Calculated properties

Formula  Symmetry  System  Method  Remark  Result
CaZn3Al  I4mm, no. 107  (100) slab, slab thickness = 4.2 Å  HSE06  doubtful: it includes the strain energy of another functional's geometry  E_surf 0.91 J m⁻²
NbSi2C3  Imm2, no. 44  (100) slab, slab thickness = 9.4 Å  r2SCAN  -  E_surf 1.98 J m⁻²
SnGe2SSe2  P3m1, no. 156  neutral Se-on-Sn antisite (next to 3 S and 3 Se), 36-atom supercell  HSE06  -  calculated width of the largest electronic gap close to E_F 0.448 eV; calculated energy of the lowest unoccupied state relative to the highest occupied state 0.052 eV
RuCu4Al10  I4/mmm, no. 139  Cd-on-Al substitution (site 1 of 3), 1/20 substitution  r2SCAN  -  density of states N(E) averaged over approximately E_F ± 0.4 eV 0.356 states/eV per atom
Ni4Cu  I4/mmm, no. 139  -  MACE-MPA-0 (machine-learned potential)  -  elastic stiffness coefficient c44 124.5 GPa; ν_H 0.309; polycrystalline P-wave velocity 5.783 km s⁻¹; speed of sound (shear waves, polycrystal) 3.041 km s⁻¹; Debye temperature Θ_D from the average sound velocity 453.4 K
Zr4C3P  R-3m  (11-20) surface, 8.4 Å film  vdW-DF-cx  -  work function Φ 3.39 eV
kesterite-type copper zinc tin sulfide  -  Ni-on-Sn substitution, 1/5 substitution  PBEsol  doubtful: the moment doesn't fit the electron count, so bands are partly filled on this k-mesh  net spin magnetisation per cell 1.712 μ_B; maximum atom-resolved spin moment 0.853 μ_B
Mn4AuC2As  P-6m2, no. 187  (11-20) slab, slab thickness = 4.4 Å  r2SCAN  -  E_surf 1.53 J m⁻²